HSE06 ΔSCF on r2SCAN+rVV10 geometries predicts that a Si atom (in CH3Cl2Si; bonded to C and 2 Cl, and to O of the surface) of reacted SiMeCl3 (split into CH3Cl2Si (on O and Zr) and Cl (on Zr)) on ZrO2(-111) (monoclinic, clean surface) (coverage 0.75 × 10¹⁴ cm⁻²) (remark: not checked against measurements; other products may be lower) has a core-level Si 2p3/2 binding-energy shift (relative to Si bonded to C and 3 Cl in gaseous SiMeCl3) of -1.08 eV.

detailed balance with unit sticking on rev-vdW-DF2 gives Al(CH3)ClF on Al-terminated ZrAl3(110) with the ZrAl₃-type (D0₂₃) structure (remark: this method missed its lab check on binding energies) a log10(kd/s⁻¹) for desorption at 200 °C of -3.1, a log10(kd/s⁻¹) for desorption at 300 °C of 0.4 and a log10(kd/s⁻¹) for desorption at 400 °C of 2.9.

r2SCAN+rVV10 gives the etch step (*Si)(*SiF)2SiF + Cl(g) → (*Si)(*SiF)SiClF + *SiF• (Cl• breaking the Si-Si chain bond) on slab of Si(110) whose top-layer atoms are each capped with one F (1.25 nm² supercell) (remark: its k-points omit Γ, so the gap may be too wide) a calculated band gap of the thin slab before the reaction step, including surface states of 2.00 eV.

DD-PBE0 + transition-state theory with r2SCAN prefactors predicts that O vacancy in amorphous Ga–Zn–O with a cation ratio Ga:Zn of 5:1 (174-atom model no. 5) (remark: a learned potential made the glass; not checked against measurements; corrected for the glass's own relaxation) has a log₁₀ D_eff (cm² s⁻¹) at 100 °C, accounting for trapping in charge state 0, with the Fermi level at the conduction-band minimum of -44.8, a log₁₀ D_eff (cm² s⁻¹) at 200 °C, accounting for trapping in charge state 0, with the Fermi level at the conduction-band minimum of -35.5, a log₁₀ D_eff (cm² s⁻¹) at 300 °C, accounting for trapping in charge state 0, with the Fermi level at the conduction-band minimum of -29.4 and a log₁₀ D_eff (cm² s⁻¹) at 400 °C, accounting for trapping in charge state 0, with the Fermi level at the conduction-band minimum of -25.1.

r2SCAN predicts that a boron–sodium defect pair (BMg–NaMg) in rock-salt MgO (defect charge -1, Cs point symmetry) has an average distance between the defect B atom and 2 neighboring O atoms of 1.527 Å, an average distance between the defect Na atom and 5 neighboring O atoms of 2.180 Å and a total spin moment m_spin of 1 Bohr magnetons.

transition-state theory on r2SCAN+rVV10 predicts that the reaction Sn-O + H2 → Sn-H + H-O of one molecule with one Sn-O bond in amorphous SnO2 (at one 1.93 Å bond picked for a low transition state and for a low product, with the attacked Sn bonded to 5 O, and the leaving O to 2 Sn at an angle of 128° to the bond) (remark: not checked against measurements; a learned potential made the glass; reducing the cations instead may be far more favourable; the attacked bond doesn't fully break; no tunnelling or back reaction) has a log10(A/s⁻¹) at 25 °C (ZPE term included in A) of 14.2, a log10(A/s⁻¹) at 400 °C (ZPE term included in A) of 13.4 and a log10(A/s⁻¹) at 900 °C (ZPE term included in A) of 13.2.

r2SCAN with half a core hole predicts that an O atom (neighbours Zn at 1.94 Å (which has 4 O), In at 2.17 Å (5 O), In at 2.28 Å (5 O), In at 2.33 Å (5 O)) in amorphous In-Zn oxide (In:Zn = 2:1) (defect-free, quenched sample 3, 1 eV broadening, energy scale calibrated to ZnO's measured peak) (remark: such values missed their lab check; a learned potential made the glass) has an oxygen K-edge XAS onset (0.25 Mb cross-section threshold) of 531.16 eV, an absorption-weighted mean photon energy ⟨E⟩ at the O K edge from 528 to 548 eV of 538.55 eV, a location of the 1st of 4 maxima in the O K-edge absorption cross-section of 533.7 eV, an E_peak (O K-edge XAS, 2nd of 4 peaks) of 537.1 eV, an E_peak (O K-edge absorption, peak 3 of 4) of 539.4 eV and an energy of the 4th of 4 peaks in the oxygen K-edge X-ray absorption spectrum of 542.4 eV.

PBEsol predicts that the band of the antisymmetric Ti-Cl stretch of Cl bonded to Ru and Ti (one mode per cell) at the reacting site after the step TiCl3* → TiCl2* + Cl* (earlier: TiCl4 dissociates at its bond to Cl) on pristine Ru(0001) (1.0 nm² supercell) (remark: such values missed their lab check in r2SCAN+rVV10; the product may have lower forms) has a wave number (harmonic) of 380 cm-1.

binary-encounter-Bethe (BEB) theory on G0W0 levels//ωB97X-D3(BJ) predicts that gaseous SiF2 (name: silicon difluoride) (remark: not checked against measurements) has an energy of the electron-impact ionisation cross-section maximum of 95 eV.

harmonic transition-state theory on optB88-vdW//rev-vdW-DF2 predicts that the ALD surface step Ru(CH3C(O)CHC(CH2)O)* → Ru* + CH3C(O)CHC(CH2)O* on the Al/Ru-terminated RuAl(110) slab (remark: the same calculation in rev-vdW-DF2 missed its lab check on barriers; the saddle has no imaginary mode on a rigid slab) has a log10 of the rate constant of the forward reaction in s⁻¹ at 200 °C of 6.5, a log10 of the rate constant of the forward reaction in s⁻¹ at 300 °C of 7.7, a log10 of the rate constant of the forward reaction in s⁻¹ at 400 °C of 8.5 and a log10(k_rev/s⁻¹) at 300 °C, per site at unit coverages of 9.5.

HSE06 predicts that an added O atom (bonded to 1 Al at 1.81 Å and 2 Ga at 1.93 to 1.94 Å; 1.2 Å into the Al0.25Ga0.75N from the interface at the N face (000-1) of Al0.25Ga0.75N) at an N dangling bond (backed by two Ga and one Al) with O in place of the N (charge 0; 1.2 Å into the Al0.25Ga0.75N from the interface at the N face (000-1) of Al0.25Ga0.75N) in a stack of Al0.25Ga0.75N(0001)–Al2O3 interface structure (remark: one small model of the interface; the glass has partly ordered) has an IAO-derived net atomic charge q(O) in the ground state of -0.79 e.

r2SCAN+rVV10 predicts that a C atom (bonded to H, C and S; one of 2 alike) of intact adsorbed thiophene on bare anatase TiO2(101) (coverage 0.86 per nm²) has a bonded C–H distance of 1.08 Å, a d_C-C of 1.36 Å, a bonded C–S distance of 1.72 Å and a height relative to the topmost heavy atom of the surface before adsorption of 2.3 Å.

r2SCAN with semicore states gives an In atom (bonded to 5 O at 2.05 to 2.21 Å) in amorphous In-Ga oxide (In:Ga = 3:1) (defect-free, quenched sample 6) (remark: such values missed their lab check, which had only other elements; a learned potential made the glass) a C_Q(¹¹⁵In) of 277 MHz.

r2SCAN predicts that an In atom (bonded to 6 O; 3.96 Å from the defect) at an O vacancy holding one H (charge -1; as H on metal; the missing O was bonded to 3 In; nearest metals In at 1.7 Å, In at 2.0 Å, In at 2.3 Å, In at 2.9 Å and Zn at 3.4 Å) in amorphous InZnO_x (In/Zn = 5/1) (remark: not checked against measurements; a learned potential made the glass; the structure isn't a minimum in HSE06; it may ionize in a larger cell; metals trap two of the electrons, and in HSE06 such forms are almost never as stable as charge +1; without the cell's charged background, about 0.2 eV higher per unit of positive charge; with the core hole its sign may differ) has an In 1s BE shift (initial state only) vs. mean In BE of the defect-free film of -0.05 eV and a change in the atom's initial-state In 1s binding energy on introducing the defect of -0.09 eV.

r2SCAN gives a titanium–vacancy defect pair (TiHf–VHf) in hafnon (HfSiO4) (minimum-energy configuration at every charge state) (remark: not checked against measurements) a P_min (q = 0), lowest principal value of the elastic dipole tensor Pij (P > 0 for expansion) of -12.1 eV, an intermediate principal elastic dipole component, charge 0 (sign convention: positive = expansive) of -3.6 eV and an elastic dipole tensor, max. principal value (q = 0, > 0 for expansion) of 0.1 eV.

r2SCAN-D4//ωB97X-D3(BJ) gives the gas-phase reaction InCp + HI = InI + CpH (remark: the same calculation in ωB97M-V missed its lab check on activation energies) an enthalpy of activation at 298 K (singlet pathway, from separated reactants) of 17.3 kJ/mol.

RPBE ΔSCF on r2SCAN+rVV10 geometries predicts that an N atom (bonded to H, and to 3 Mo of the surface) of intact adsorbed NH on bare Mo(110) surface (coverage 0.89 × 10¹⁴ cm⁻²) has a N 1s core-level binding energy relative to EF (calibrated against one experimental peak) of 397.33 eV.

r2SCAN with a full core hole predicts that an O atom (neighbours Ga at 1.86 Å (which has 4 O), In at 2.03 Å (5 O), In at 2.10 Å (6 O)) in amorphous phase of In-Ga-Zn-O with 10:1:1 cation stoichiometry (defect-free, melt-quenched sample 7, broadened by 1 eV, energy scale aligned to the experimental peak of ZnO) (remark: not checked against measurements; a learned potential made the glass) has an O K-edge absorption cross section at the 1st of 2 peaks of 0.78 Mb and an O K-edge XAS peak cross-section (peak 2 of 2) of 1.12 Mb.

r2SCAN gives a tungsten–hydrogen defect pair (W_Hf–H_i) in monoclinic HfO2 (net magnetization 1 μB (q = -2), 0 μB (q = -3)) a total mass-weighted distortion ΔQ (-2/-3) of 2.28 amu^½ Å and a maximum ionic displacement between the -2 and -3 charge states of 0.20 Å.

r2SCAN gives an unsupported 0.8-nm-thick nanosheet with (110) faces, made of TiSi2 (space group Cmcm, #63) (14 atomic planes, both surfaces truncated at the Si plane 0.40 Å above the next Si plane, current in the [001] direction at 300 K, site-projected within atomic spheres) a fraction of the ballistic conductance carried by layer 7 from the top (Si) of 1.0 %.

r2SCAN+rVV10 predicts that the reaction Si-N + HBr → Si-Br + H-N of one molecule with one Si-N bond in Si4O5N2 glass (with the molecule sitting by a typical 1.73 Å bond, before it reacts, whose attacked Si has 2 O and 2 N neighbours and whose leaving N has 3 Si neighbours at 107° and 129° to the bond) (remark: a learned potential made the glass) has a Bader charge on Si at the site of attack of 3.18 e, a leaving N Bader charge of -2.31 e, a Bader effective charge of the Br atom originating from the molecule of -0.20 e and a Bader charge of the transferred hydrogen of 0.22 e.

PBEsol predicts that diffusion of the pair of substitutional Cl and a vacancy on Al sites along the coincidence interface of Al3Sc(111) with Ta-terminated WC-type TaN(0001) (1:4 lattice match, 0° rotation, strains of -1.6% and -1.6% in TaN) (remark: the same calculation in r2SCAN missed its lab check; an idealized interface) has a migration barrier along [10-1] of 1.47 eV, a migration barrier along [-12-1] of 1.47 eV, a lowest-direction migration energy relative to bulk of -0.04 eV and a migration barrier in the easiest direction minus the bulk's, plus the segregation energy of 0.05 eV.

RPBE gives Ru substituting for Al at the Σ9 (221)[1-10] symmetric tilt grain boundary in CsCl-type NiAl (one solute atom per 0.74 nm²) (remark: not checked against measurements; the cut leaves faces that lie above the crystal's plain ones) a Rice-Wang change in work of separation per solute atom, solute at its most stable site on either fracture surface (negative if embrittling) of 0.21 eV.

HSE06 gives a carbon–zinc defect pair (CO–ZnAl) in alpha-Al2O3 (charge 0, spin 1/2, about C1 symmetry, nucleus: O with 4 Al at 1.83 to 1.98 Å, 2.5 Å from the atom with the most spin) (remark: this charge is never the stable one) a ¹⁷O A_iso of -22.6 MHz, an electron–nuclear dipolar coupling constant T for ¹⁷O (A∥ = A_iso + 2T) of -9.23 MHz, a ¹⁷O CQ of 2.63 MHz, an EFG asymmetry parameter η of 0.32, a Voronoi spin population of the atom of 0.054 electrons and a spin-up minus spin-down s occupation in the atom's PAW sphere of 0.003 electrons.

DD-PBE0 on HSE06 geometries gives Ga on Hf's site next to Ga on Hf's site in HfZrO4 (space group Pc) (polar orthorhombic phase, Hf and Zr in alternate (001) planes, charge -1, spin 1/2, about C1 symmetry, nucleus: Ga with 6 O at 1.90 to 2.16 Å, part of the defect, 1.9 Å from the atom with the most spin) (remark: this charge is never the stable one; the isotropic part lacks core polarization) a ⁶⁹Ga isotropic hyperfine coupling of -109 MHz and a dipolar hyperfine coupling T(⁶⁹Ga) (A∥ = A_iso + 2T) of 1.05 MHz.

r2SCAN ΔSCF on r2SCAN+rVV10 geometries gives an O atom (in C2H5O2; bonded to H and C; donating an H bond to O) of reacted acetic acid (turned into C2H5O2 (with H from the slab, on Si)) on α-cristobalite SiO2(101) slab with Si-H coverage of 4.9/nm² (coverage 0.61 × 10¹⁴ cm⁻²) (remark: not checked against measurements; other products may be lower) a XPS chemical shift of O 1s vs. O bonded to H and C in the free AcOH molecule of -1.75 eV, a ΔEB^IS(O 1s) with respect to O bound to H and C in gaseous AcOH of -0.78 eV and an O 1s CLS final-state component relative to gas-phase AcOH O bound to H and C of -0.97 eV.

r2SCAN+rVV10//rev-vdW-DF2 predicts that the reaction RhCl(PF3)2* → Rh(PF3)2* + Cl* on Rh(211) precovered with 7.9 CH3 per nm² (1.78 nm² cell) (remark: the same calculation in rev-vdW-DF2 missed its lab check on clean surfaces' barriers; the barrier may be too high, as the path starts above the reactants' lowest state; the saddle has no imaginary mode on a rigid slab; the layer rearranges into a higher form than its reference, and a lower one may exist; the search may have missed a lower arrangement of the layer; the slab's lower magnetic state isn't used) has a transition-state energy referenced to the vapour-phase reactant of -0.95 eV.

PBEsol gives a cluster of 2 Fe atoms on the bare RuO2(110) surface (minimum-energy surface-parallel geometry) (remark: the slab's magnetism may be an artefact) a smallest Fe-Fe separation within the cluster of 2.85 Å, a minimum distance to surface O atoms of 1.92 Å, a Bader net charge on the supported cluster (positive = electron-deficient) of 1.81 e, a μ_spin(cluster), Hirshfeld of 7.0 Bohr magnetons and an E_adh (vs. isolated cluster at its as-adsorbed geometry, positive if bound) of 7.53 eV.

HSE06//r2SCAN+rVV10 gives the reaction 1/2 S2(g) → S(surface) on initially bare Ge(100), with buckled dimers (p(2×2)), after adsorbing 0.8 S per nm² (1.28 nm² cell) (remark: r2SCAN+rVV10 missed its lab check on metals) an integral reaction energy at this coverage, averaged from zero coverage of -1.49 eV.

r2SCAN with a full core hole predicts that an O atom (neighbours Ga at 1.89 Å (which has 4 O), Zn at 1.93 Å (3 O), Ga at 1.96 Å (5 O); 2.99 Å from the defect) at an O vacancy (charge 0; the missing O was bonded to 2 Ga and 1 Zn; nearest metals Ga at 1.5 Å, Ga at 1.6 Å, Zn at 1.9 Å, Ga at 3.5 Å and Zn at 3.5 Å) in amorphous phase of In-Ga-Zn-O with 1:3:2 cation stoichiometry (1 eV line broadening, absolute energy scale set by the measured peak of ZnO) (remark: not checked against measurements; a learned potential made the glass) has an O K-edge absorption cross section at the 1st of 4 peaks of 1.21 Mb, an O K-edge XAS peak cross-section (peak 2 of 4) of 0.98 Mb, a σ_abs at the 3rd of 4 O K-edge peaks of 0.72 Mb and an oxygen K-edge X-ray absorption cross section at peak 4 of 4 of 0.42 Mb.

HSE06 on r2SCAN geometries predicts that a Ga atom (bonded to 5 O; 3.90 Å from the defect) at an O vacancy holding one H (charge -1; as H on metal; the missing O was bonded to 3 Ga; nearest metals Ga at 1.9 Å, Ga at 2.1 Å, Ga at 2.2 Å, Ga at 3.2 Å and Ga at 3.3 Å) in amorphous InGaO_x (In/Ga = 1/5) (remark: such values missed their lab check; a learned potential made the glass; metals trap two of the electrons, and in HSE06 such forms are almost never as stable as charge +1) has a nuclear quadrupole coupling constant C_Q of ⁷¹Ga of 13.4 MHz.

RPBE//rev-vdW-DF2 gives dissociation of adsorbed SiCl4 into SiCl3* and Cl* on the Ni/Si-terminated (111) surface of NiSi at an EtCp precoverage of 1.9 nm⁻² (1.54 nm² surface supercell) (remark: the reactant is unbound in this method, so this means little) a forward activation barrier from the adsorbed reactant of 1.04 eV.